crystal; symmetry; case; functional; remark; result
the reaction NiCp(NO)(g) + 5 SiH2Cl2(g) → NiSi2(s) + CpH(g) + 3 SiCl2(g) + 4 HCl(g) + NH3(g) + H2O(g); -; -; optB88-vdW//rev-vdW-DF2; this method missed its lab check, putting depositions too far uphill; "reaction energy without zero-point or thermal corrections 3.20 eV; free energy change of the reaction at 200 °C, 1 bar of each gas 0.70 eV; free energy change of the reaction at 300 °C, 1 bar of each gas 0.14 eV; free energy change of the reaction at 400 °C, 1 bar of each gas -0.42 eV"
InGaZnO4; P2/m; Sn on Ga's site next to a vacancy of Zn, Ga and Zn ordered in rows, charge -1, atom: O with 1 Ga at 1.85 Å, 1 Zn at 1.95 Å and 1 Sn at 2.04 Å, 2.0 Å from the defect; PBEsol ΔSCF on r²SCAN geometries; such values missed their lab check; "O 1s binding energy shift with respect to the corresponding site in the pristine bulk -0.39 eV; ΔE_B(O 1s) relative to the perfect-crystal O site average -0.29 eV"
methylated amorphous SiO2 (a model of SiOCH), with 2.8 Si-CH3 and 1.4 OH per nm²; -; "tricarbonyl(trimethylenemethane)ruthenium adsorbed on a full inhibitor layer of methanesulfonic acid (bound by MeSO3H + OH* → CH3SO3* + H2O; 0.7 per nm²), 1.45 nm² cell"; ωB97M-V//r²SCAN+rVV10; "not checked against measurements; one patch of a glass that a learned potential made; the slab may have a lower form"; molecular ΔE_ads (negative for binding) -0.52 eV
isolated Ru adatom at the B-type step (triangular microfacet) on Rh(111); -; -; GGA-PBEsol; "the same calculation in r2SCAN+rVV10 missed its lab check on metal adatoms; functionals disagree on its spin; one such structure, met by chance"; adsorption energy from the isolated gas-phase atom, surface-incorporated or rearranged configuration -6.744 eV
electron-impact fragmentation of IrO₂Cl₂ gas into the cation IrO₂Cl⁺ and the atomic anion Cl⁻; -; -; PBE0-D3(BJ)//ωB97X-D3(BJ); not checked against measurements; E_th (thermochemical, 0 K) 8.32 eV
the gas-phase dissociation CaI2 → CaI + I; -; -; B2GP-PLYP-D3(BJ)//ωB97X-D3(BJ); not checked against measurements; bond dissociation energy D_0 3.55 eV
Mo(110) (clean surface); -; "reaction MoOCl4 → MoOCl3* + Cl* at a full inhibitor layer of acetic acid (bound by AcOH → C2H3O* + O* + ½ H2; 3.9 per nm²), 1.54 nm² cell, gas at 10 Pa"; transition-state theory on rev-vdW-DF2//r²SCAN+rVV10; "not checked against measurements; from a constrained structure, not a true saddle; other bonds change too; with estimated vibrations"; decadic logarithm of the reverse reaction rate constant, k in s⁻¹, at 400 °C 2.8
gas-phase dissociative electron attachment e⁻ + MnCp(NH2) → Mn(NH2)⁻ + Cp; -; -; r²SCAN-D4//ωB97X-D3(BJ); not checked against measurements; E_th (thermochemical, 0 K) 2.57 eV
dissociation of GaH₂(OH)⁻ into GaH(OH) and H⁻ in the gas phase; -; -; ωB97M-V//ωB97X-D3(BJ); not checked against measurements; fragmentation energy at 0 K 2.68 eV
isolated neutral As–Au atom pair; -; lowest electronic state found, classical scattering by the repulsive part of the potential, by centre-of-mass energy; scalar-relativistic LDA; not checked against measurements; "momentum-transfer cross section at 100 eV 4.74 Å²; momentum-transfer cross section at 300 eV 3.15 Å²; momentum-transfer cross section at 1000 eV 1.79 Å²; momentum-transfer cross section at 3000 eV 0.992 Å²"
reaction Al(CH3CH(CH2)CH3)3Cl* + TiCpCl2* → Al(CH3CH(CH2)CH3)2Cl* + Ti(CH3CH(CH2)CH3)CpCl2* on Al-terminated Al3Ti(110); -; -; harmonic transition-state theory on rev-vdW-DF2; "this method missed its lab check on barriers; further bonds break past the saddle"; "log10 of the forward rate constant in site⁻¹ s⁻¹ at 200 °C and unit coverages -8.0; log10 of the forward rate constant in site⁻¹ s⁻¹ at 300 °C and unit coverages -4.6; log10 of the forward rate constant in site⁻¹ s⁻¹ at 400 °C and unit coverages -2.2; log10 k_b (s⁻¹ per site, unit coverages) at 300 °C -0.5"
isolated Bi atom on substrate-free 1H-WS₂ single layer with a same-side S vacancy pair on nearest-neighbour sites of the upper face; -; where it lands from above, in a periodic sheet of 79 atoms; r²SCAN+rVV10; -; "HOMO level, with the atom-side vacuum level as zero -5.62 eV; LUMO level, with the atom-side vacuum level as zero -5.22 eV"
gas-phase abstraction Ir(EtCp)(cod) + CH3 → Ir(cyclo[C(CH2CH2)CHCHCHCH])(cod) + CH4; -; cod: 1,5-cyclooctadiene; r²SCAN-D4//ωB97X-D3(BJ); the same calculation in ωB97M-V missed its lab check on transition metals' reaction enthalpies; H(products) − H(reactants) at 298 K -17.6 kJ mol⁻¹
gaseous Ta(HCOO)F4; -; -; ωB97X-D3(BJ); -; total dipole moment 2.43 D
a Si dangling bond (backed by three O) near the interface of SiO2 on Si(001) (model 2); -; 2.6 Å into the amorphous SiO2 from interface 1; HSE; "one site in one model; one charge is only metastable; this method missed its lab check"; "Fermi energy relative to the Si VBM at which charge states 0 and -1 are equally stable 1.50 eV; E_CBM(Si) − ε(0/-1) -0.37 eV; thermodynamic charge-state transition energy (0/-1) measured from the valence band top of amorphous SiO₂ 5.26 eV; trap level (0/-1) below E_C of a-SiO₂ 2.21 eV"
amorphous Ga₂O₃; -; "O atom (bonded to 3 Ga; 3.77 Å from the defect) at interstitial H (charge -1; as H on metal; nearest metals Ga at 1.6 Å, Ga at 2.3 Å, Ga at 2.6 Å, Ga at 2.7 Å and Ga at 3.1 Å)"; LAK on r²SCAN geometries; "such values missed their lab check; a learned potential made the glass; usually not the lowest form at this charge; includes a lasting rearrangement of the glass"; ¹⁷O QCC (C_Q) 5.16 MHz
polar orthorhombic (Pca21) HfO2 with Sc on 6.25% of the cation sites and compensating vacancies on 1.56% of the O sites; -; (111) film at -3% biaxial strain, one quasi-random Hf30Sc2O63 cell; GGA-PBEsol; not checked against measurements; "orientationally averaged static dielectric constant, clamped cell 20.9; static relative permittivity ε_r along the film normal at constant strain 22.4; mean electronic dielectric constant 5.12; static k value along the long a-axis at fixed strain 18.5; low-frequency dielectric constant along [010], clamped cell 22.0; clamped static relative permittivity along the polar axis c 22.3"
OH⁻ formation from gaseous W(OH)₃ by electron-induced ion-pair dissociation, leaving W(OH)₂⁺; -; -; CCSD(T)//ωB97X-D3(BJ); "not checked against measurements; a ground state's spin is unsure"; E_th (thermochemical, 0 K) 9.41 eV
electron-impact fragmentation of RuF(OH) gas into the cation Ru(OH)⁺ and the atomic anion F⁻; -; -; B2GP-PLYP-D3(BJ)//ωB97X-D3(BJ); not checked against measurements; E_th (thermochemical, 0 K) 9.39 eV
organosilicate glass (SiCOH) with CH3/Si = 1 (Si₂₂C₂₂O₃₃H₆₆ model); -; reaction Si-CH3 + NH3 → Si-NH2 + CH4 of one molecule with one Si-CH3 bond, mean over 2 typical bonds; PBE0-D3(BJ) on r²SCAN+rVV10 geometries; "barely checked against measurements; the glass is a bond-switching model; probably about 0.2 eV too low, to judge by coupled cluster on molecules; the molecule may have easier ways to react; at some sites it includes the molecule's move from another atom, where it may react more easily"; energy barrier relative to the most stable pre-reaction complex at the bond 2.11 eV
gas-phase reaction MoOBr4 + NH3 → MoOBr3(NH2) + HBr; -; -; r²SCAN-D4//PBE0-D3(BJ); not checked against measurements; molar enthalpy of reaction, Δ_rH_m, at 298 K 34.8 kJ mol⁻¹
Si-I; -; complex of the hydrogen interstitial and the iron interstitial, charge +1, spin 1, about Cs symmetry, nucleus: Si with 4 Si at 2.34 to 2.53 Å and 1 Fe at 2.35 Å, 2.35 Å from the atom with the most spin; r²SCAN on HSE06 geometries; "rough, as it's sensitive to the k-mesh; the isotropic part lacks core polarization"; "²⁹Si isotropic hyperfine coupling constant 13.6 MHz; anisotropic ²⁹Si hyperfine constant b (A∥ = a + 2b) 2.30 MHz"
bare W(110) slab; -; "C atom (in C5H15N2Si; bonded to 3 H and Si, and to W of the surface) of reacted SiMe2(NMe2)2 (split into C5H15N2Si (on W) and CH3 (on W)), coverage 0.88 per nm²"; PBEsol ΔSCF on r²SCAN+rVV10 geometries; "not checked against measurements; other products may be lower"; ΔBE(C 1s) vs. C bonded to 3 H and Si in Me2Si(NMe2)2(g) after adding Φ of the adsorbate-free surface -0.68 eV
AlAs; F-43m; Sb on As's site at the intrinsic stacking fault on (111), charge 0; r²SCAN; not checked against measurements; "E_seg at the site nearest the fault plane, negative for binding -0.017 eV; Δγ per 1% of sites (dilute random solution estimate) 0.0 mJ/m²"
bare TiN(100); -; H2 adsorbed, 1.16 nm² cell, gas at 10 Pa; transition-state theory on r²SCAN+rVV10; not checked against measurements; log10(equilibrium coverage) of the molecularly adsorbed species at 250 °C, as a fraction of sites and with reactions neglected -8.1
the reaction cyclo[C(CH2CH3)CH2CH2CH2CH]* → cyclo[C(CH2CH3)CH2CH2CHCH]* + H* on Ru(0001); -; -; RPBE//rev-vdW-DF2; not checked against measurements; surface reaction energy ΔE, each adsorbate in its own cell -0.22 eV
MgO in the rock-salt structure with Be occupying 4 of the 16 Mg sites in the cell; -; one quasi-random cell, (001) film at +2% biaxial strain, space group P1, pseudocubic axes a ≤ b; LDA; not checked against measurements; "unit-cell edge length a 4.196 Å; unit-cell dimension b 4.198 Å; lattice constant c 4.088 Å; cell volume per formula unit 17.99 Å3; greatest deviation of any interaxial angle from 90° 1.4 °"
SiHFCl + Br⁻ channel of DEA to gaseous SiHFClBr; -; -; r²SCAN-D4//ωB97X-D3(BJ); not checked against measurements; E_th (thermochemical, 0 K) 0.70 eV
HCHO/NiAl(110) with mixed Al/Ni termination; -; -; r²SCAN+rVV10//rev-vdW-DF2; the same calculation in rev-vdW-DF2 missed its lab check; "adsorption energy E_ads (negative = bound) -1.40 eV; formation energy taking CH₄(g), H₂O(g) and H₂(g) as reference states 1.21 eV"
m-HfO₂; -; complex of a missing oxygen atom and hafnium-site magnesium, charge 0, on the O site with 3 Hf at 2.04 to 2.14 Å, atom: Mg with 6 O at 2.05 to 2.28 Å, part of the defect; r²SCAN; -; ground-state Bader charge of Mg 1.70 e
wurtzite GaN; P6₃mc, no. 186; rhodium interstitial, net spin 1 μB at charge +2 and 2 μB at charge +1; r²SCAN; this method missed its lab check; "(2+/+) thermodynamic transition level above the valence band edge 0.97 eV; (2+/+) thermodynamic transition level below the conduction band edge 1.39 eV"
isolated neutral Li–Mg atom pair; -; lowest electronic state found, spin-unrestricted; scalar-relativistic r²SCAN; -; "spin-squared expectation value ⟨S²⟩ at 2 Å 0.78; spin-squared expectation value ⟨S²⟩ at 2.2 Å 0.77; spin-squared expectation value ⟨S²⟩ at 2.4 Å 0.77; spin-squared expectation value ⟨S²⟩ at 2.6 Å 0.77"